Calculations on trigonal HfNbAlC (P-3m1, trigonal) with GGA-PBEsol yield an electronic DOS in a window of about ±0.2 eV centered on the Fermi energy of 0.314 states/eV per atom.
With GGA-PBEsol, we obtain for tetragonal SnCdSe2 (P4/mmm, tetragonal) an electronic DOS in a window of about ±0.2 eV centered on the Fermi energy of 0.193 states/eV per atom and an average electron speed at the Fermi level of 7.414 10⁵ m/s.
With r²SCAN, we obtain for hexagonal BaAlGa (P-6m2, hexagonal) an electronic DOS in a window of about ±0.2 eV centered on the Fermi energy of 0.588 states/eV per atom, an average electron speed at the Fermi level of 3.381 10⁵ m/s, a shear modulus (VRH average) of 28.43 GPa, a Young's modulus (Voigt–Reuss–Hill average) of 69.04 GPa, a second-order elastic constant C11 of 87.35 GPa and a second-order elastic constant C12 of 28.31 GPa.
Calculations on cubic NiAs (F-43m, cubic) with r²SCAN yield an electronic DOS in a window of about ±0.2 eV centered on the Fermi energy of 0.753 states/eV per atom and an average electron speed at the Fermi level of 7.021 10⁵ m/s.
With rSCAN, we obtain for trigonal TiCr3Al2C2 (P3m1, trigonal) an electronic DOS in a window of about ±0.2 eV centered on the Fermi energy of 0.537 states/eV per atom.
With r²SCAN, we obtain for BaTi2ZrO6 (R32) (at 6 GPa) an electronic DOS in a window of about ±0.2 eV centered on the Fermi energy of 0.357 states/eV per atom, a spin polarization near EF of 89.16 % and a largest atomic spin magnetic moment of 0.734 μB.
Calculations on tetrataenite (NiFe) with r²SCAN yield an electronic DOS in a window of about ±0.2 eV centered on the Fermi energy of 0.550 states/eV per atom, an average electron speed at the Fermi level of 5.618 10⁵ m/s, a spin polarization near EF of -53.27 % and a largest atomic spin magnetic moment of 2.859 μB. Experimentally, Fe0.5Ni0.5 (alloy, Fm-3m) has an ordered moment of 2.6 μB (for Fe, neutron diffraction and magnetometry).
With GGA-PBEsol, we obtain for Ga2AlN2Sb (Imm2) an electronic DOS in a window of about ±0.2 eV centered on the Fermi energy of 0.216 states/eV per atom.
Calculations on YHg (Pm-3m) with rSCAN yield an electronic DOS in a window of about ±0.2 eV centered on the Fermi energy of 0.840 states/eV per atom and an average electron speed at the Fermi level of 4.379 10⁵ m/s.
With GGA-PBEsol, we obtain for rhombohedral La2TiFeO6 (R-3, rhombohedral) (ε_biax = -1% in the (0001) plane) an electronic DOS in a window of about ±0.2 eV centered on the Fermi energy of 0.348 states/eV per atom, a spin polarization near EF of -100 %, a largest atomic spin magnetic moment of 3.544 μB, a strain energy Es of 2.301 meV atom⁻¹ and a direction-averaged in-plane stress σip (positive for tension) of -2.883 GPa.
Calculations on tetragonal MgAl (P4/mmm, tetragonal) with PBEsol+SOC yield an electronic DOS in a window of about ±0.2 eV centered on the Fermi energy of 0.404 states/eV per atom and an average electron speed at the Fermi level of 11.66 10⁵ m/s.
With r²SCAN, we obtain for NaCl-type YS (at p = 3 GPa) an electronic DOS in a window of about ±0.2 eV centered on the Fermi energy of 0.406 states/eV per atom and an average electron speed at the Fermi level of 9.597 10⁵ m/s.
Calculations on rocksalt LaS (Fm-3m, cubic) with r²SCAN yield an electronic DOS in a window of about ±0.2 eV centered on the Fermi energy of 0.546 states/eV per atom and an average electron speed at the Fermi level of 7.359 10⁵ m/s.
Calculations on tetragonal CeNi2SiGe (I4mm, tetragonal) with GGA-PBE (remark: doubtful) yield an electronic DOS in a window of about ±0.2 eV centered on the Fermi energy of 1.365 states/eV per atom.
Calculations on hexagonal TiSe (P6_3/mmc, hexagonal) (+2.4% biaxial strain in (0001), no Poisson relaxation) with GGA-PBEsol yield an electronic DOS in a window of about ±0.2 eV centered on the Fermi energy of 0.679 states/eV per atom, a strain energy Es of 14.65 meV atom⁻¹ and a direction-averaged in-plane stress σip (positive for tension) of 5.501 GPa.
Calculations on monoclinic PdPt2NiSi4 (Pm, monoclinic) (at p = 4 GPa) with GGA-PBEsol yield an electronic DOS in a window of about ±0.2 eV centered on the Fermi energy of 0.261 states/eV per atom.